Calculated properties

Task: estimate the r²SCAN+rVV10 result for a free-standing (001) film of 6 cation layers cut from brookite (Pbca) TiO2 (indexed on a 9.2 × 5.4 × 5.1 Å cell, with 1 × (3 O replaced by 2 N) on each face per 50 Å² cell) (remark: not checked against measurements).
Answer: mean cation–N bond length for 3-coordinate N at the surface 1.91 Å, average Bader charge of 3-fold coordinated surface N -1.36 e, mean cation–N bond length for 4-coordinate N at the surface 2.01 Å, average Bader charge of 4-fold coordinated surface N -1.48 e, mean cation–O bond length for 2-coordinate O at the surface 1.84 Å and average Bader charge of 2-fold coordinated surface O -1.11 e